First-principles data

[GGA-PBEsol] grain boundary diffusion of Ti along the Σ5 (210)[001] symmetric tilt grain boundary in fcc Cu (remark: the same calculation in r2SCAN missed its lab check): activation energy for diffusion along [001] (including any defect formation energy) = 1.02 eV, activation energy for diffusion along [1-20] (including any defect formation energy) = 1.57 eV
[RPBE] Ga diffusion in the Ru bulk (remark: the same calculation in r2SCAN missed its lab check): Q = E_f + E_m (E_f = 0 if no defect must form) = 4.36 eV